DFT results

We ran HSE06@PBE on Mg3Zn2CdS3Se3 (#157) (uniaxial strain ε = -2.4% along [0001]) and found that its calculated band gap Eg is 2.90 eV.
We ran HSE06@PBE on Na3Li3Cl4I2 (P2/m) and found that its calculated band gap Eg is 3.97 eV.
When SbI2 (I4/mmm) is calculated with vdW-DF-cx, the calculated band gap Eg is 0.00 eV.
We ran PBE on Na2MgSn (P63/mmc) (-3% biaxial strain in the (0001) plane) and found that its calculated band gap Eg is 0.00 eV.
When InAlS3 (#194) is calculated with HSE06+D3(BJ), the calculated band gap Eg is 1.96 eV.
We ran PBEsol on S-MgCuAl2 ([100], [010] shear strain component = +1.5%) and found that its calculated band gap Eg is 0.00 eV.
We ran PBEsol on PdAuSn6Bi2 (#3) (+2.4% (100) biaxial strain) and found that its calculated band gap Eg is 0.00 eV.
When NaLiBr2 (#123) (in the NaLiCl2 lattice) is calculated with GW (G0W0@PBE), the calculated band gap Eg is 7.63 eV.
We ran r²SCAN+rVV10 on TiWS2Se2 (#156) and found that its calculated band gap Eg is 0.00 eV.
When Pb4SOSeTe (Pm) is calculated with HSE06@PBE, the calculated band gap Eg is 1.30 eV.
When Hf3Si3N8 (#146) is calculated with HSE06@PBE, the calculated band gap Eg is 4.05 eV.
When InAlP2 (P-4m2) (+1.6% uniaxial strain along [001]) is calculated with HSE06@PBE, the calculated band gap Eg is 2.20 eV. Experimentally, Al0.5In0.5P (alloy, F-43m) has a smallest direct gap of 2.61 eV (film, 6e+17 carriers per cm³, p-type cladding layer in laser structure, photoreflectance).